monoclinic barium palladium antimonide (Ba₂Pd₆Sb) in C2/m
functional: r2SCAN
E_form: -0.56 eV/atom

rhombohedral sodium thallium plutonium bromide (Na₂TlPuBr₆) in R3
functional: r2SCAN+U
E_form: -1.70 eV/atom

Sr3CoNbO7 in P1
functional: r2SCAN+U
E_form: -2.82 eV/atom

CsLiOsCl6 in P312
functional: r2SCAN+rVV10
E_form: -1.37 eV/atom

monoclinic Ba-Mg-Bi compound Ba₃Mg₂Bi₄ in C2/m
functional: r2SCAN+rVV10
E_form: -0.93 eV/atom

Sc4NiRu3 in P4/mmm
functional: r2SCAN
E_form: -0.59 eV/atom

monoclinic sodium cerium neptunium sulfide (Na₂Ce₂NpS₆) in C2/m
functional: r2SCAN+rVV10
E_form: -1.98 eV/atom

tetragonal lanthanum tungsten carbide (La₂WC₂) in P4₂/mnm
functional: r2SCAN
E_form: -0.27 eV/atom

orthorhombic Y-Mg-In-Ga compound YMgInGa in Pmmm
functional: r2SCAN
E_form: -0.49 eV/atom

tetragonal Ba-Sc-Bi compound BaScBi in I4/mmm
functional: r2SCAN+rVV10
E_form: -0.83 eV/atom

tetragonal potassium silver cobalt bromide (KAgCoBr₄) in I4̄
functional: r2SCAN+U+rVV10
E_form: -0.92 eV/atom

ScPd2Ga2Sn in P-3m1
functional: r2SCAN
E_form: -0.59 eV/atom

trigonal rubidium scandium chromium oxide (RbScCr₂O₈) in P3̄m1
functional: r2SCAN
E_form: -2.37 eV/atom

monoclinic La-Ru-In compound LaRuIn in C2/m
functional: r2SCAN
E_form: -0.41 eV/atom

monoclinic calcium bismuth selenide (CaBi₃Se₆) in P2₁/m
functional: r2SCAN+rVV10
E_form: -0.71 eV/atom

Mg2Rh3Si in Cmmm
functional: r2SCAN
E_form: -0.77 eV/atom

hexagonal gold lead antimonide (AuPbSb) in P6₃mc
functional: r2SCAN+rVV10
E_form: -0.07 eV/atom

monoclinic CrIn₂GeSe₆ in C2/c
functional: r2SCAN+rVV10
E_form: -0.52 eV/atom

tetragonal yttrium zirconium nitride (Y₂ZrN₃) in I4/mmm
functional: r2SCAN
E_form: -1.94 eV/atom

MnSc2SnO6 in R3
functional: r2SCAN+U
E_form: -2.93 eV/atom

PbAmF7 in P21
functional: r2SCAN
E_form: -2.94 eV/atom

tetragonal niobium cobalt palladium antimonide (Nb₈Co₂PdSb₄) in I4̄2m
functional: r2SCAN
E_form: -0.31 eV/atom

tetragonal ordered Ni₃Ge₀.₅Si₀.₅ in P4/mmm
functional: r2SCAN
E_form: -0.34 eV/atom

monoclinic Cr-Pd-Au compound CrPd₂Au₆ in C2/m
functional: r2SCAN
E_form: -0.11 eV/atom

monoclinic RbN₂H₆Se in C2/c
functional: r2SCAN+rVV10
E_form: -0.48 eV/atom

monoclinic cerium plutonium iodide (CePu₃I₈) in C2/m
functional: r2SCAN+rVV10
E_form: -1.38 eV/atom

orthorhombic La-Y-Pd compound LaY₃Pd₂ in Pmc2₁
functional: r2SCAN
E_form: -0.60 eV/atom

Hf2Co2In in Immm
functional: r2SCAN
E_form: -0.23 eV/atom

K3Y2USe6 in C2/m
functional: r2SCAN+rVV10
E_form: -1.91 eV/atom

tetragonal copper magnesium iron oxide (CuMg₁₄FeO₁₆) in P4/mmm
functional: r2SCAN+U
E_form: -2.79 eV/atom

monoclinic titanium tantalum oxide (TiTaO₄) in P2₁/c
functional: r2SCAN+U
E_form: -3.23 eV/atom

triclinic Ag-Ga-Al compound Ag₄Ga₂Al in P1̄
functional: r2SCAN
E_form: 0.03 eV/atom